Calculated properties

Within HSE06 ΔSCF on r²SCAN geometries, a Ga atom (with a share of the trapped electrons; neighbours O at 1.87, 1.92 and 1.96 Å; nearest metal Zn at 2.35 Å; 2.56 Å from the defect) at interstitial H (charge -1; as a hydroxyl; nearest metals Zn at 2.3 Å, Zn at 2.5 Å, Ga at 2.6 Å, Zn at 2.6 Å and Ga at 2.7 Å) in amorphous InGaZnO4 (remark: not checked against measurements; a learned potential made the glass; metals trap two of the electrons, and in HSE06 such forms are almost never as stable as charge +1; without the cell's charged background, about 0.2 eV higher per unit of positive charge) is found to have a ΔEB(Ga 2p) with respect to the pristine-film Ga average of -0.65 eV.